{"formula": "Σ7 (321)[-111] symmetric tilt grain boundary in bcc W", "xc": "DFT (PBEsol)", "remark": "the same calculation in r2SCAN missed its lab check", "grain boundary energy [J/m²]": 2.425}
{"formula": "NH₂ adsorption on the bare alpha-quartz SiO₂(0001) slab capped by siloxane bridges", "case": "coverage 0.70 per nm², intact", "xc": "HSE06-D3//r²SCAN+rVV10", "remark": "not checked against measurements", "adsorption energy (negative if bound) [eV]": -0.16}
{"formula": "Ru", "sg": "P63/mmc", "case": "(20-21) surface, unreconstructed, terrace ending in a close pair of planes, vicinal to (10-10), lowest-energy edge termination in PBEsol, whose least coordinated atom is Ru with 8 neighbours", "xc": "LDA on rescaled PBEsol geometries", "remark": "not checked against measurements", "work function [eV]": 5.20, "measured": "Ru (hcp, P63/mmc): work function = 4.71 eV (298 K)"}
{"formula": "gas-phase reaction Ta(tBu)F4 → TaF4 + tBu", "xc": "PBE0-D3(BJ)", "Ta-C distance to the leaving ligand in the reactant [Å]": 2.139, "total Wiberg-Mayer bond order to the leaving ligand": 0.86, "relaxed force constant of the bond that breaks [N/m]": 201, "Bader charge on the leaving ligand in the reactant [e]": -0.28, "electronic dissociation energy to unrelaxed fragments [kJ/mol]": 327}